According to RPBE on rescaled r²SCAN geometries, a freestanding 1.76 nm (111) film of cubic Rh (elemental rhodium) (space group #225) (8-atomic-layer slab, ordered O adsorption on the top side at a coverage of 8 × 10¹⁴ atoms/cm², conduction along [10-1] at 300 K) (remark: not checked against measurements; functionals differ widely on its moments) has a ballistic conductance per unit width of 34.1 G₀/nm, a Sharvin conductance per unit area of 1.49 ×10¹⁵ S/m², a ballistic conductance per area normalized to the bulk value of 0.657 and a (σ/τ)/(σ/τ)_bulk at equal constant τ of 0.441.

According to r2SCAN, O at the Ir(111)/TaN(0001) coincidence interface with N-terminated WC-type TaN (solute coverage 1 atom per 1.02 nm², 16:13 coincidence cell, 13.9° rotation, TaN strained 2.7% and 2.7%) (remark: not checked against measurements; an idealized interface, with no sites tried inside the TaN; the fracture surfaces are metastable; the host has moments that may be an artifact) has a free-surface segregation energy of a solute from a substitutional site in bulk Ir to the TaN fracture surface (negative if bound) of -5.52 eV.

According to rev-vdW-DF2, CH3CH2C(O)CHCHCHCH* → CH3CH2C(O)CCHCHCH* + H* on Co(0001) (remark: this method missed its lab check) has an E_a from the adsorbed reactant of 0.62 eV.

According to rev-vdW-DF2, the reaction SiH3SiH2SiH2* → SiH3SiH2* + SiH2* on Si-terminated Mo3Si(110) (remark: this method missed its lab check; an adsorbate has partly split; further bonds break past the saddle) has an E_a from the adsorbed reactant of 0.30 eV.

At the unimolecular rate theory on ωB97M-V//PBE0-D3(BJ) level, gaseous TiCl4 (10 Pa in 100 Pa N2) (remark: this method missed its lab check on main-group rates) shows a lg(k_upper / s⁻¹) at 100 °C, one-step unimolecular decomposition, sum over channels of -32.0, a lg(k_upper / s⁻¹) at 200 °C, one-step unimolecular decomposition, sum over channels of -22.1, a lg(k_upper / s⁻¹) at 300 °C, one-step unimolecular decomposition, sum over channels of -15.8 and a lg(k_upper / s⁻¹) at 400 °C, one-step unimolecular decomposition, sum over channels of -11.4.

At the DD-r²SCAN level, the nitrogen interstitial (N(i)) in m-hafnium(IV) oxide (overall spin moment 0 μB when the defect charge is +3, 1 μB when it is +2) (remark: such values missed their lab check) shows a vertical photoluminescence energy for electron capture at charge +3 of 3.92 eV.

At the LAK on r²SCAN geometries level, an In atom (bonded to 6 O; to 5 O without the defect; 2.53 Å from the defect) at interstitial H (charge -1; as a hydroxyl; nearest metals In at 2.3 Å, Ga at 2.5 Å, In at 2.5 Å, Ga at 2.8 Å and Zn at 3.0 Å) in non-crystalline InGaZnO4 formed by cooling at 3 kelvin per picosecond (remark: such values missed their lab check, which had only other elements; a learned potential made the glass; metals trap two of the electrons, and in HSE06 such forms are almost never as stable as charge +1) shows an indium-115 quadrupolar coupling C_Q of 357 MHz.

According to r²SCAN with HSE06 band edges, interstitial Cu in alpha-quartz GeO2 (space group P3121) (with the pure elements as reservoirs) (remark: a lower state may be missing; not checked against measurements) has a formation energy with the Fermi level at midgap of 0.47 eV and a stable charge state q at midgap E_F of 1 e.

At the ωB97M-V//r²SCAN+rVV10 level, the reaction N-H* + Si(nPr)(OMe)3 → N-Si(nPr)(OMe)2* + MeOH (first ligand exchange) on β-Si3N4(0001) with 6.0 NH2 and 6.0 NH per nm² (1.50 nm² cell) (remark: not checked against measurements) shows a pre-reaction adsorption energy, negative when bound of -0.81 eV, a reaction energy from separated reactants to separated products of -0.11 eV, an E_rxn at the most stable site found (separated products vs. separated reactants) of -0.19 eV, a product-complex energy relative to the separated reactants (products adsorbed, not yet desorbed) of -0.57 eV and an E_des of the gaseous product of 0.47 eV.

At the HISS + transition-state theory with a kT/h prefactor level, a pristine In–O bond near the a-SiO2/a-InGaZnO4 interface (structural model 2) (0.4 Å into the amorphous SiO2 from interface 1, total charge 0, reaction: In-O + HF → In-F + H-O) (remark: one path at one site in one model; the bonds that change differ from those named; not checked against measurements) shows a log10(k_forward [s⁻¹]), ZPE included, at 125 °C of -6.8 and a log10(k_forward [s⁻¹]), ZPE included, at 400 °C of 1.5.

At the transition-state theory on optB88-vdW//r²SCAN+rVV10 level, the reaction [C6H4N3]* + Ru(EtCp)2 → EtCp* + [C6H4N3]Ru(EtCp)* (Ru(EtCp)2 = bis(ethylcyclopentadienyl)ruthenium) at a full inhibitor layer of benzotriazole (bound by benzotriazole → C6H4N3* + ½ H2; 5.0 per nm²), less one molecule per cell, on clean (100) surface of TiN (cell footprint 1.78 nm², gas pressure set to 10 Pa) (remark: not checked against measurements; from a constrained structure, not a true saddle; the final products' energy is unknown; with estimated vibrations) shows a base-10 logarithm of the per-site net rate in s⁻¹ at 150 °C, assuming no competing reactions of -102.4, a base-10 logarithm of the per-site net rate in s⁻¹ at 250 °C, assuming no competing reactions of -83.0 and a base-10 logarithm of the per-site net rate in s⁻¹ at 350 °C, assuming no competing reactions of -69.8.

According to PBEsol ΔSCF on r²SCAN geometries, the silicon–nitrogen complex (Si(Zn)–N(O)) in wurtzite zinc monoxide (space group #186) (charge +1, atom: N with 1 Si at 1.69 Å and 3 Zn at 1.99 Å, part of the defect) (remark: such values missed their lab check) has a N 1s core-level binding energy shift relative to substitutional N on the O site in charge state -1 of 1.74 eV.